Relaxed structures from a DFT study of Zn2SnO4 (P4122) with Ti on 3.12% of the Zn sites (7.7×10²⁰ cm⁻³); periodic array of neutral dopants, site beside 6 O, at the undoped r2SCAN lattice

They can include metastable forms, forms that only their symmetry keeps from distorting, and reference structures, such as a clean host or a free molecule. Many lattices were held, and may come from another functional.

A doped cell (64 O, 16 Sn, 1 Ti and 31 Zn atoms, net moment 1 μB), relaxed in r2SCAN on the undoped crystal's lattice:
112
Lattice="6.133 6.133 8.6148 6.133 -6.133 -8.6148 -6.133 6.133 -8.6148" pbc="T T T"
Zn 1.588 1.559 -13.986
O 1.561 -0.055 -12.876
O 2.927 -1.579 -10.848
Zn 1.378 0.003 -10.77
Sn 1.43 3.064 -10.771
O 0.057 1.563 -10.714
O 2.926 1.574 -10.69
Zn 4.574 -1.544 -9.701
Zn 4.573 4.548 -9.713
Zn -1.548 4.557 -9.696
O 1.562 0.058 -8.674
O 1.575 2.924 -8.699
O 4.569 0.052 -8.556
Zn 0 1.38 -8.615
Sn 3.066 1.429 -8.618
O 4.584 -3.241 -8.541
O -1.575 2.924 -8.531
O 4.557 2.929 -8.537
Zn 1.548 4.557 -7.534
O 6.104 -4.555 -6.597
Zn 4.756 0.008 -6.461
O -0.057 1.563 -6.516
O 3.209 1.577 -6.546
O 6.078 1.568 -6.519
Sn -1.43 3.064 -6.459
Sn 4.702 3.067 -6.465
Zn -1.37 6.13 -6.452
Sn 4.676 -3.05 -6.447
O 3.194 -1.576 -6.382
O 6.068 -1.575 -6.412
O -2.925 4.558 -6.377
O -0.057 4.566 -6.397
O 3.209 4.569 -6.387
O 6.059 4.59 -6.418
Zn 4.719 6.127 -6.444
Zn 1.559 1.556 -5.398
Zn 7.692 1.558 -5.385
Zn 1.551 7.69 -5.374
O 4.556 -2.933 -4.39
O 4.567 -0.059 -4.367
O -1.571 3.204 -4.381
O 4.555 3.209 -4.391
O -1.563 6.075 -4.359
O 4.573 6.086 -4.37
Sn 3.063 -1.426 -4.305
Zn 6.134 -1.377 -4.309
O 7.696 -0.058 -4.256
Sn -3.066 4.703 -4.305
Sn 3.07 4.707 -4.31
Zn -0.001 4.756 -4.306
Zn 6.134 4.754 -4.31
O 7.704 -2.929 -4.233
O 1.56 -0.047 -4.245
O 1.577 3.2 -4.225
O 7.705 3.21 -4.229
O 1.566 6.074 -4.247
Zn 4.582 1.557 -3.241
Zn -1.559 7.691 -3.23
Zn 4.574 7.689 -3.216
O 2.924 -1.564 -2.228
O 6.19 -1.567 -2.218
O 9.058 -1.575 -2.237
Zn 1.413 -0.006 -2.171
Zn 7.503 -0.003 -2.163
Sn 1.457 3.083 -2.167
Sn 7.556 3.069 -2.159
O 0.065 4.558 -2.202
O 2.939 4.557 -2.232
O 6.19 4.574 -2.216
Zn 1.377 6.141 -2.154
Sn 1.431 9.2 -2.15
O 2.907 1.559 -2.071
O 6.183 1.564 -2.093
O 9.051 1.574 -2.07
O 0.055 7.701 -2.096
O 2.924 7.71 -2.069
O 0.029 1.578 -2.018
Zn 4.59 4.587 -1.073
O 7.692 0.039 -0.055
O 1.549 2.892 -0.074
O 7.705 2.932 -0.08
O 1.564 6.185 -0.058
O 1.576 9.062 -0.078
O 1.531 0.093 0.001
O 10.735 0.093 -0.001
Ti 0 1.411 0
Sn 3.106 1.427 -0.001
Zn 6.133 1.37 0
Sn 9.16 1.427 0.001
Zn 0 7.51 0
Sn 3.067 7.562 0.004
O 4.574 0.039 0.055
O 4.561 2.932 0.08
O 4.571 6.191 0.059
Zn 1.559 4.589 1.087
Zn 7.676 4.587 1.073
Zn 1.56 10.681 1.098
O 3.215 1.574 2.07
O 6.083 1.564 2.093
O 9.359 1.559 2.071
O 3.207 7.707 2.075
Sn 4.71 3.069 2.159
O 3.206 4.554 2.233
O 6.076 4.574 2.216
Zn 4.755 6.136 2.155
O 4.561 3.21 4.229
Sn 3.066 4.703 4.305
Zn 6.132 4.754 4.31
O 4.572 6.078 4.261
O 7.711 3.209 4.391
Zn 4.545 7.691 5.371
O 6.207 4.59 6.418
